First-principles data

Calculations on LuTeBr (#59) with r2SCAN+rVV10 shifted to the HSE06 gap yield a calculated optical absorption onset relative to Eg of 1.04 eV, a direct absorption onset at α = 10 μm⁻¹ of 3.17 eV, a direct absorption coefficient at 589 nm of 0.00 per μm and an ideal solar cell efficiency η (thickness L = 0.5 μm, direct absorption) of 3.6 %.
Calculations on CuSbS2 (P-1) with r2SCAN+rVV10 shifted to the HSE06 gap yield a calculated optical absorption onset relative to Eg of 0.17 eV, a direct absorption onset at α = 10 μm⁻¹ of 2.03 eV, a direct absorption coefficient at 589 nm of 12 per μm and an ideal solar cell efficiency η (thickness L = 0.5 μm, direct absorption) of 27.7 %.
With r2SCAN+rVV10 shifted to the HSE06 gap, we obtain for Bi₂Ba₅O₂ (#12) a calculated optical absorption onset relative to Eg of 0.07 eV, a direct absorption onset at α = 10 μm⁻¹ of 1.92 eV, a direct absorption coefficient at 589 nm of 17 per μm and an ideal solar cell efficiency η (thickness L = 0.5 μm, direct absorption) of 29.6 %.
With r2SCAN+U shifted to the HSE06 gap, we obtain for CoSrO₃ (#20) a calculated optical absorption onset relative to Eg of 0.10 eV, a direct absorption onset at α = 10 μm⁻¹ of 2.48 eV, a direct absorption coefficient at 589 nm of 0.00 per μm and an ideal solar cell efficiency η (thickness L = 0.5 μm, direct absorption) of 15.2 %.
With r2SCAN+rVV10 shifted to the HSE06 gap, we obtain for AlBa₃As₃ (#64) a calculated optical absorption onset relative to Eg of 0.15 eV, a direct absorption onset at α = 10 μm⁻¹ of 2.01 eV, a direct absorption coefficient at 589 nm of 11 per μm and an ideal solar cell efficiency η (thickness L = 0.5 μm, direct absorption) of 27.9 %.
With r2SCAN+rVV10 shifted to the HSE06 gap, we obtain for Ba₆As₃Br₂Cl (#164) a calculated optical absorption onset relative to Eg of 0.01 eV, a direct absorption onset at α = 10 μm⁻¹ of 2.47 eV, a direct absorption coefficient at 589 nm of 7.4 per μm and an ideal solar cell efficiency η (thickness L = 0.5 μm, direct absorption) of 27.1 %.
With r2SCAN shifted to the HSE06 gap, we obtain for NaPuMoO4(SeO4) (I-4) a calculated optical absorption onset relative to Eg of 0.25 eV, a direct absorption onset at α = 10 μm⁻¹ of 4.03 eV, a direct absorption coefficient at 589 nm of 0.00 per μm and an ideal solar cell efficiency η (thickness L = 0.5 μm, direct absorption) of 5.9 %.
Calculations on K₇O₂IBr₂ (#139) with r2SCAN+rVV10 shifted to the HSE06 gap yield a calculated optical absorption onset relative to Eg of 0.22 eV, a direct absorption onset at α = 10 μm⁻¹ of 5.26 eV, a direct absorption coefficient at 589 nm of 0.00 per μm and an ideal solar cell efficiency η (thickness L = 0.5 μm, direct absorption) of 13.4 %.
With r2SCAN+U shifted to the HSE06 gap, we obtain for CoCuAs₂O₇ (#1) a calculated optical absorption onset relative to Eg of 0.07 eV, a direct absorption onset at α = 10 μm⁻¹ of 3.11 eV, a direct absorption coefficient at 589 nm of 0.00 per μm and an ideal solar cell efficiency η (thickness L = 0.5 μm, direct absorption) of 7.6 %.
With r2SCAN shifted to the HSE06 gap + spin-orbit coupling, we obtain for Ga₂BiSe₄ (#126) a calculated optical absorption onset relative to Eg of 0.15 eV, a direct absorption onset at α = 10 μm⁻¹ of 2.32 eV, a direct absorption coefficient at 589 nm of 0.00 per μm and an ideal solar cell efficiency η (thickness L = 0.5 μm, direct absorption) of 16.3 %.
With r2SCAN shifted to the HSE06 gap, we obtain for BaScHS2 (P4/mmm) a calculated optical absorption onset relative to Eg of 0.42 eV, a direct absorption onset at α = 10 μm⁻¹ of 2.88 eV, a direct absorption coefficient at 589 nm of 0.00 per μm and an ideal solar cell efficiency η (thickness L = 0.5 μm, direct absorption) of 6.3 %.
Calculations on Ra₃Sb₂S₈ (#164) with r2SCAN+rVV10 shifted to the HSE06 gap yield a calculated optical absorption onset relative to Eg of 0.23 eV, a direct absorption onset at α = 10 μm⁻¹ of 3.90 eV, a direct absorption coefficient at 589 nm of 0.00 per μm and an ideal solar cell efficiency η (thickness L = 0.5 μm, direct absorption) of 8.0 %.
Calculations on VFeLaSrO₆ (#1) with r2SCAN+U shifted to the HSE06 gap yield a calculated optical absorption onset relative to Eg of 0.43 eV, a direct absorption onset at α = 10 μm⁻¹ of 3.29 eV, a direct absorption coefficient at 589 nm of 0.00 per μm and an ideal solar cell efficiency η (thickness L = 0.5 μm, direct absorption) of 7.9 %.
With r2SCAN+U shifted to the HSE06 gap, we obtain for Ni₃Ca₂O₈ (#12) a calculated optical absorption onset relative to Eg of 0.25 eV, a direct absorption onset at α = 10 μm⁻¹ of 3.08 eV, a direct absorption coefficient at 589 nm of 0.00 per μm and an ideal solar cell efficiency η (thickness L = 0.5 μm, direct absorption) of 7.6 %.
With r2SCAN+rVV10 shifted to the HSE06 gap, we obtain for Ga₅I₄Br (#79) a calculated optical absorption onset relative to Eg of 0.08 eV, a direct absorption onset at α = 10 μm⁻¹ of 2.70 eV, a direct absorption coefficient at 589 nm of 2.1 per μm and an ideal solar cell efficiency η (thickness L = 0.5 μm, direct absorption) of 23.3 %.
With r2SCAN shifted to the HSE06 gap, we obtain for GaZnON (#29) a calculated optical absorption onset relative to Eg of 0.02 eV, a direct absorption onset at α = 10 μm⁻¹ of 3.63 eV, a direct absorption coefficient at 589 nm of 0.00 per μm and an ideal solar cell efficiency η (thickness L = 0.5 μm, direct absorption) of 8.6 %.
Calculations on NbK₇P₄ (#31) with r2SCAN+rVV10 shifted to the HSE06 gap yield a calculated optical absorption onset relative to Eg of 0.04 eV, a direct absorption onset at α = 10 μm⁻¹ of 2.23 eV, a direct absorption coefficient at 589 nm of 0.00 per μm and an ideal solar cell efficiency η (thickness L = 0.5 μm, direct absorption) of 19.0 %.
Calculations on Sr2BiInO6 (P21/c) with r2SCAN shifted to the HSE06 gap yield a calculated optical absorption onset relative to Eg of 0.34 eV, a direct absorption onset at α = 10 μm⁻¹ of 2.82 eV, a direct absorption coefficient at 589 nm of 0.00 per μm and an ideal solar cell efficiency η (thickness L = 0.5 μm, direct absorption) of 10.3 %.
Calculations on Na2LaSbS4 (Imma) with r2SCAN shifted to the HSE06 gap yield a calculated optical absorption onset relative to Eg of 0.55 eV, a direct absorption onset at α = 10 μm⁻¹ of 2.83 eV, a direct absorption coefficient at 589 nm of 0.00 per μm and an ideal solar cell efficiency η (thickness L = 0.5 μm, direct absorption) of 7.2 %.
With r2SCAN+rVV10 shifted to the HSE06 gap, we obtain for InCs₃P₂ (#2) a calculated optical absorption onset relative to Eg of 0.27 eV, a direct absorption onset at α = 10 μm⁻¹ of 2.36 eV, a direct absorption coefficient at 589 nm of 6.2 per μm and an ideal solar cell efficiency η (thickness L = 0.5 μm, direct absorption) of 26.3 %.
With r2SCAN+rVV10 shifted to the HSE06 gap, we obtain for Y₂TeSeS (#12) a calculated optical absorption onset relative to Eg of 0.33 eV, a direct absorption onset at α = 10 μm⁻¹ of 2.97 eV, a direct absorption coefficient at 589 nm of 0.00 per μm and an ideal solar cell efficiency η (thickness L = 0.5 μm, direct absorption) of 6.7 %.
With r2SCAN+rVV10 shifted to the HSE06 gap, we obtain for MgCaBaSbAs (#36) a calculated optical absorption onset relative to Eg of 0.72 eV, a direct absorption onset at α = 10 μm⁻¹ of 2.30 eV, a direct absorption coefficient at 589 nm of 3.9 per μm and an ideal solar cell efficiency η (thickness L = 0.5 μm, direct absorption) of 17.1 %.
Calculations on Cu₂BaO₃ (#65) with r2SCAN shifted to the HSE06 gap yield a calculated optical absorption onset relative to Eg of 0.54 eV, a direct absorption onset at α = 10 μm⁻¹ of 3.45 eV, a direct absorption coefficient at 589 nm of 0.00 per μm and an ideal solar cell efficiency η (thickness L = 0.5 μm, direct absorption) of 1.3 %.
With r2SCAN+rVV10 shifted to the HSE06 gap, we obtain for CdTl₂GeSe₄ (#121) a calculated optical absorption onset relative to Eg of 1.00 eV, a direct absorption onset at α = 10 μm⁻¹ of 2.40 eV, a direct absorption coefficient at 589 nm of 0.80 per μm and an ideal solar cell efficiency η (thickness L = 0.5 μm, direct absorption) of 10.4 %.